Computed values

Task: estimate the r²SCAN result for PbSnTe$_2$ (P4/mmm).
Answer: mass density 7.15 g/cm³, energy relative to competing phases 6 meV/atom and crystal binding energy relative to isolated atoms 3.02 eV per atom

Task: estimate the PBEsol result for OScSn (P4/nmm).
Answer: mass density 5.83 g/cm³, energy relative to competing phases 77 meV/atom and electronic density of states at the Fermi level N(E$_F$) 0.25 per eV per atom

Q: What does r²SCAN give for BiMo$_6$O$_{72}$Y$_{35}$ (P1)?
A: The E$_f$ is -3.50 eV per atom.

Task: estimate the HSE06 result for LaSiTe$_3$ (P2$_1$/c).
Answer: calculated direct gap E$_g$^dir 2.22 eV

Q: What does r2SCAN+rVV10 give for orthorhombic BiIn2Se4I (Pnma)?
A: The mean atomic volume is 29.6 Å^3/atom.

Q: What does HSE06 give for BSe$_3$Tl (Cc)?
A: The calculated direct gap E$_g$^dir is 2.13 eV.

Task: estimate the r2SCAN+U result for Ni16GeSi15O48 (P1).
Answer: incompressibility 125 GPa

Q: What does r²SCAN give for Cu$_2$Si$_2$Zr (I4/mmm)?
A: The DFT-r2SCAN CH$_3$ adsorption energy is 0.36 eV.

Q: What does r2SCANh give for HgMg$_{15}$O$_{40}$W$_8$ (Cm)?
A: The total magnetic moment per atom is 0.00 μ_B/atom.

Task: estimate the RPBE result for the (100) surface of Zr4MnCu (P4/mcc).
Answer: RPBE ΔE$_{ads}$(*O) -2.812 eV

Task: estimate the r²SCAN result for Cd$_2$O$_3$Zn (Imm2).
Answer: r2SCAN-calculated ε$_{inf}$ 7.31

Q: What does r²SCAN give for InN$_4$PZn$_2$ (Pc)?
A: The electron effective mass m* is 0.27 mₑ.

Q: What does HSEsol give for AsMg$_8$Sb$_{15}$Sn$_8$ (C2)?
A: The total magnetic moment per atom is 0.00 μ_B/atom.

Q: What does PBEsol give for Al$_2$LiPd (111) (Fm$\bar{3}$m)?
A: The work function Φ is 3.39 eV.

Task: estimate the r2SCAN+rVV10 result for Cd$_2$HgMgS$_4$ (Pmn2$_1$).
Answer: G-modulus 16 GPa and Young's modulus (Y) 45 GPa

Q: What does r²SCAN give for Mg$_2$OSe (I$\bar{4}$2d)?
A: The G-modulus is 27 GPa and the Young's modulus (Y) is 72 GPa.